Crystal  Space group  Functional  Net moment [μB/atom]
Ba4 Ga4 K1 Mg4 Na3 Se16  I4̄, #82  r²SCAN  0.00
Au1 Ba2 P1  Fm3̄m, #225  r²SCAN  0.00
Ga1 Li1 Pt1 Ti1  F4̄3m, #216  HSE  0.00
Al2 Au1 K1 Te4  I4₁/acd, #142  r²SCAN  0.00
molybdenum trifluoride  C2/m, #12  r²SCAN+rVV10  0.00
Li2Zr7S9  P3m1  GGA-PBEsol  0.00
LiInSeS  P3m1  r²SCAN  0.00
Hg1 Mo2 Te4  R3̄m, #166  r²SCAN+rVV10  0.00